r2SCAN+rVV10 run on Pt(MeCp)Me3 adsorbed on bare Pd(111), coverage 0.95 per nm², intact finished: shortest adsorbate–surface C–Pd distance = 2.23 angstrom, largest change in d(Pt–C) from the free to the adsorbed molecule = 0.134 angstrom, largest change in carbon-carbon bond length on adsorption = 0.046 angstrom, largest change in d(C–H) from the free to the adsorbed molecule = 0.019 angstrom